Calculations on calcium-doped Hf₀.₅Zr₀.₅O₂ in the polar Pca2_1 phase, Ca on 6.25% of cation sites with compensating V_O on 3.12% of O sites (stress-free, one quasi-random Hf15Zr15Ca2O62 cell) with HSE06 (remark: not checked against measurements) yield a bulk modulus (Voigt–Reuss–Hill average) of 203 GPa and a Hill-averaged shear modulus of 99 GPa.

Calculations on polar orthorhombic (Pca2_1) HfO₂, La on 3.12% of cation sites, Al on 3.12% of cation sites, compensating O vacancies on 1.56% of O sites (stress-free, one quasi-random Hf30LaAlO63 cell) with LDA (remark: not checked against measurements) yield a bulk modulus (Voigt–Reuss–Hill average) of 205 GPa and a Hill-averaged shear modulus of 109 GPa.

Calculations on polar orthorhombic (Pca21) Hf0.5Zr0.5O2 with Y on 6.25% of the cation sites, Sc on 6.25% of the cation sites and compensating vacancies on 3.12% of the O sites (stress-free, one quasi-random Hf14Zr14Y2Sc2O62 cell) with r²SCAN (remark: not checked against measurements; the polar phase is strongly distorted) yield a bulk modulus (Voigt–Reuss–Hill average) of 161 GPa and a Hill-averaged shear modulus of 71 GPa.

Calculations on polar orthorhombic (Pca21) HfO2 with Sc on 6.25% of the cation sites and W on 3.12% of the cation sites (stress-free, one quasi-random Hf29Sc2WO64 cell) with r²SCAN (remark: not checked against measurements) yield a bulk modulus (Voigt–Reuss–Hill average) of 209 GPa and a Hill-averaged shear modulus of 114 GPa.

Calculations on polar orthorhombic (Pca2_1) ZrO₂, Al on 6.25% of cation sites, Gd on 6.25% of cation sites, compensating O vacancies on 3.12% of O sites (stress-free, one quasi-random Zr28Al2Gd2O62 cell) with HSE06 (remark: not checked against measurements; a more distorted form of the stress-free polar phase is lower) yield a bulk modulus (Voigt–Reuss–Hill average) of 174 GPa and a Hill-averaged shear modulus of 79 GPa.

Calculations on Te-substituted Pca2₁ ZrO₂, 3.12% of cation sites (stress-free, one quasi-random Zr31TeO64 cell) with r2SCAN+rVV10 (remark: not checked against measurements) yield a bulk modulus (Voigt–Reuss–Hill average) of 208 GPa and a Hill-averaged shear modulus of 107 GPa.

With LDA, we obtain for polar orthorhombic (Pca21) ZrO2 with N on 3.12% of the anion sites and F on 3.12% of the anion sites (stress-free, Zr32O60N2F2 cell) (remark: not checked against measurements) a bulk modulus (Voigt–Reuss–Hill average) of 227 GPa and a Hill-averaged shear modulus of 108 GPa.

With r2SCAN+rVV10, we obtain for tetragonal (P42/nmc) HfO2 with Al on 12.5% of the cation sites, Ge on 6.25% of the cation sites and compensating vacancies on 3.12% of the O sites (stress-free, one quasi-random Hf26Al4Ge2O62 cell) (remark: not checked against measurements; the tetragonal cell is distorted, and is tetragonal only on average) a bulk modulus (Voigt–Reuss–Hill average) of 198 GPa and a Hill-averaged shear modulus of 74 GPa.